Simulation summary

Sn6Ge7C3 (space group Pm, #6) by DFT (PBEsol) -> density of states within about 0.4 eV of the Fermi energy 0.275 states/eV per atom